compound; system; method; remark; result
OH-covered amorphous SiO₂ (4.1 nm⁻²); etch step (*O)3Si(OH) + HF(g) + NH3(g) → (*O)2SiF(OH) + *OH + NH3(g) (HF breaking the Si-O back bond, with NH3 as the proton's relay), initial Si site coordination: 4 O at 1.59/1.61/1.64/1.65 Å, A_cell = 1.45 nm²; HSE06-D3(BJ)//r2SCAN+rVV10; "not checked against measurements; a proton is already shared or passed in the adsorbed state; one patch of a glass that a learned potential made; one site of one small amorphous model; the surface is metastable, as it has a lower form"; co-adsorption energy of both molecules before reaction (negative if bound) -1.76 eV
β-Si₃N₄(0001) terminated with 6.0 NH₂/nm² and 6.0 NH/nm²; etch step (*N)2(*NH)SiF + HF(g) + NH3(g) → (*N)2SiF2···*NH2 + NH3(g) (HF adding across the Si-N back bond (to *NH), with NH3 as the proton's relay), A = 1.50 nm² per surface cell; HSE06-D3(BJ)//r2SCAN+rVV10; not checked against measurements; "co-adsorption energy of both molecules before reaction (negative if bound) -1.22 eV; reaction energy (from the separated reactants to the separated products) 0.22 eV; reaction energy (from the separated reactants to the adsorbed products, before desorption) -0.22 eV; desorption energy of the gaseous product 0.45 eV"